Computed values

Calculations on Na₃BrI₂ (Cc, monoclinic) (ordered, space group P1, 56% unlike pairs) with PBEsol+D3(BJ) (remark: doubtful: it includes the strain energy of another functional's geometry) yield a heat of formation of -1.62 eV atom⁻¹.
With DFT-HSE06, we obtain for Li2GeI4 (I4/mmm) (remark: doubtful: it includes the strain energy of another functional's geometry) a heat of formation of -0.75 eV atom⁻¹.
With vdW-DF-cx, we obtain for TiNbSb (P4/nmm, tetragonal) a heat of formation of -0.30 eV atom⁻¹.
With DFT-PBEsol, we obtain for Ba₂Mo₂NO₅ (P4/mmm, tetragonal) a heat of formation of -2.29 eV atom⁻¹.
With SOGGA, we obtain for PdCo₃B₂ (Fmm2, orthorhombic) (remark: doubtful: it includes the strain energy of another functional's geometry) a heat of formation of -0.17 eV atom⁻¹.
Calculations on Cd2Hg3Se5 (R3m) with BEEF-vdW yield a heat of formation of -0.30 eV atom⁻¹.
With PET-OMAD-S (machine-learned potential), we obtain for Ba₃Al₂In₄ (C2/m, monoclinic) a heat of formation of -0.38 eV atom⁻¹.
With DFT-r2SCAN, we obtain for HfSn₇B₄N₄ (Cm, monoclinic) a heat of formation of 0.21 eV atom⁻¹.
With BEEF-vdW, we obtain for Ti₂PtNiCu₂Al₂ (P4̄m2, tetragonal) a heat of formation of -0.57 eV atom⁻¹.
Calculations on NbIr₃ (P6₃/mmc, hexagonal) with BEEF-vdW yield a heat of formation of -0.62 eV atom⁻¹.
With MS0, we obtain for PdNi₂AuIn₂ (Cmmm, orthorhombic) (remark: doubtful: it includes the strain energy of another functional's geometry) a heat of formation of -0.12 eV atom⁻¹.
With DFT (LDA), we obtain for NiAuSn₈ (C222, orthorhombic) (remark: doubtful: it includes the strain energy of another functional's geometry) a heat of formation of -0.12 eV atom⁻¹.
With MACE-MPA-0 (machine-learned potential), we obtain for Co₃Ge (Fm3̄m, cubic) a heat of formation of -0.05 eV atom⁻¹.
With vdW-DF2, we obtain for AgSb₂F₁₂ (P1̄, triclinic) a heat of formation of -2.12 eV atom⁻¹.
Calculations on InAsO4 (P21/c) with SevenNet-l3i5 (machine-learned potential) yield a heat of formation of -1.30 eV atom⁻¹. Experiment gives InAsO4 (phase not stated) a formation enthalpy of -233.8 kcal/mol (298 K).
Calculations on La3Hg3Bi4 (I-43d) with DFT-r2SCAN yield a heat of formation of -0.62 eV atom⁻¹.